Q: What does DFT (r2SCAN) give for ZrPd5In4(110) (space group P4/mmm, no. 123) (7.1 Å film)?
A: The surface formation energy is 0.95 J m⁻².

Q: What does r2SCAN+rVV10 give for KMnSbI6(11-20) (space group P312, no. 149) (11.3 Å film) (remark: doubtful: it includes the strain energy of another functional's geometry)?
A: The surface formation energy is 0.21 J m⁻².

Task: estimate the LDA+U result for the (001) surface of K2PuCl6 (space group C2/m) (12.0 Å film) (remark: doubtful: it includes the strain energy of another functional's geometry).
Answer: surface formation energy 0.10 J m⁻²

Task: estimate the WC result for LiN3(11-20) (space group R-3m, no. 166) (6.5 Å film) (remark: doubtful: it includes the strain energy of another functional's geometry).
Answer: surface formation energy 0.26 J m⁻²

Task: estimate the N12 result for CaMg2S3(11-20) (space group P-3m1, no. 164) (9.4 Å film).
Answer: surface formation energy 0.89 J m⁻²

Task: estimate the PET-OMat-S (machine-learned potential) result for ScNiP(010) (space group Pnma, no. 62) (5.6 Å film).
Answer: surface formation energy 1.77 J m⁻²

Q: What does DFT (PBEsol) give for Hf3Mo2Pd(010) (space group Cmmm, no. 65) (20.6 Å film)?
A: The surface formation energy is 2.65 J m⁻².

Q: What does hybrid DFT (HSE06) give for Co2PtNi(100) (space group I4/mmm, no. 139) (5.4 Å film) (remark: doubtful: it includes the strain energy of another functional's geometry)?
A: The surface formation energy is 1.56 J m⁻².

Q: What does DFT (PBEsol) give for the (11-20) surface of TaNiCu (space group P-6m2) (10.3 Å film)?
A: The surface formation energy is 2.70 J m⁻².

Task: estimate the DFT (r2SCAN) result for Ta3MoSi2(110) (space group Fmm2, no. 42) (4.3 Å film).
Answer: surface formation energy 2.39 J m⁻²

Q: What does WC give for AgPbAsS3(001) (space group P21/c, no. 14) (3.6 Å film) (remark: doubtful: it includes the strain energy of another functional's geometry)?
A: The surface formation energy is 0.25 J m⁻².

Q: What does DFT (r2SCAN) give for the (100) surface of ErFe2B2 (space group I4/mmm) (7.1 Å film)?
A: The surface formation energy is 1.95 J m⁻².

Q: What does PBEsol+SOC give for Co2Pt3Ni(0001) (space group P-3m1, no. 164) (6.4 Å film) (remark: doubtful: it includes the strain energy of another functional's geometry)?
A: The surface formation energy is 1.50 J m⁻².

Task: estimate the hybrid DFT (HSE06) result for Sr2AgAl(010) (space group P21/m, no. 11) (7.0 Å film) (remark: doubtful: it includes the strain energy of another functional's geometry).
Answer: surface formation energy 0.61 J m⁻²

Q: What does r2SCAN+rVV10 give for Pd4NiIn5(110) (space group P4/mmm, no. 123) (9.0 Å film)?
A: The surface formation energy is 1.15 J m⁻².

Q: What does DFT (PBEsol) give for CuAl2Se3I(010) (space group Cm, no. 8) (3.9 Å film)?
A: The surface formation energy is 0.38 J m⁻².

Task: estimate the PET-OMat-S (machine-learned potential) result for the (100) surface of Mo2PtPd6 (space group C2/m) (11.0 Å film).
Answer: surface formation energy 1.70 J m⁻²

Q: What does MACE-MPA-0 (machine-learned potential) give for FeCo2Al8(001) (space group Immm, no. 71) (5.3 Å film) (remark: not the ground state)?
A: The surface formation energy is 1.76 J m⁻².

Task: estimate the r2SCAN+D3(BJ)+SOC result for AuAg4In(010) (space group Cmmm, no. 65) (12.5 Å film) (remark: doubtful: it includes the strain energy of another functional's geometry).
Answer: surface formation energy 1.44 J m⁻²

Task: estimate the DFT (r2SCAN) result for the (110) surface of Ba3O2 (space group I41md) (10.9 Å film).
Answer: surface formation energy 0.26 J m⁻²

Q: What does hybrid DFT (HSE06) give for Ti2Fe3Sb2(11-20) (space group R3m, no. 160) (4.2 Å film) (remark: doubtful: it includes the strain energy of another functional's geometry)?
A: The surface formation energy is 1.91 J m⁻².

Q: What does DFT (PBEsol) give for Zn4Ga5Al2(100) (space group C2/m, no. 12) (10.4 Å film)?
A: The surface formation energy is 0.61 J m⁻².

Q: What does MACE-MPA-0 (machine-learned potential) give for Sc4O5(001) (space group I4/m, no. 87) (8.6 Å film)?
A: The surface formation energy is 0.53 J m⁻².

Q: What does PET-OMAD-S (machine-learned potential) give for the (101) surface of Mg3AuAg2 (space group P4/mmm) (9.3 Å film)?
A: The surface formation energy is 1.11 J m⁻².

Q: What does DFT (PBEsol) give for BaRh2Sn(10-10) (space group P63/mmc, no. 194) (7.9 Å film)?
A: The surface formation energy is 1.37 J m⁻².

Task: estimate the hybrid DFT (HSE06) result for the (110) surface of IrCoAl2 (space group P4/mmm) (6.2 Å film) (remark: doubtful: it includes the strain energy of another functional's geometry).
Answer: surface formation energy 2.13 J m⁻²

Task: estimate the hybrid DFT (HSE06) result for TiPt4(100) (space group Imma, no. 74) (7.9 Å film) (remark: doubtful: it includes the strain energy of another functional's geometry).
Answer: surface formation energy 2.21 J m⁻²

Task: estimate the BEEF-vdW result for the (100) surface of HfGe2 (space group Cmcm) (9.5 Å film) (remark: doubtful: it includes the strain energy of another functional's geometry).
Answer: surface formation energy 1.58 J m⁻²

Task: estimate the optPBE-vdW result for Hf5C4N(001) (space group I4/m, no. 87) (4.6 Å film) (remark: doubtful: it includes the strain energy of another functional's geometry).
Answer: surface formation energy 2.04 J m⁻²

Task: estimate the DFT (PBEsol) result for Ba3Au2Ge4(001) (space group C2/m, no. 12) (9.0 Å film).
Answer: surface formation energy 0.74 J m⁻²

Task: estimate the DFT-LDA result for the (100) surface of Ca6Zn5Sn (space group Immm) (7.7 Å film).
Answer: surface formation energy 1.01 J m⁻²

Task: estimate the PET-OMat-S (machine-learned potential) result for L12-ordered CoPt3(111) (6.6 Å film).
Answer: surface formation energy 1.61 J m⁻²